Simulation summary

According to r2SCAN, the 12 non-hydroxyl O atoms (those within 4 Å of the defect) at interstitial H (charge -1; as a hydroxyl; nearest metals Zn at 2.5 Å, In at 2.6 Å, Zn at 2.6 Å, In at 3.0 Å and Zn at 3.0 Å) in amorphous InGaZnO4 of low density (4.75 g/cm³) (remark: not checked against measurements; a learned potential made the glass; it may ionize in a larger cell; metals trap two of the electrons, and in HSE06 such forms are almost never as stable as charge +1; without the cell's charged background, about 0.2 eV higher per unit of positive charge) has a mean initial-state O 1s binding-energy shift (relative to the same atoms without the defect) of 0.01 eV.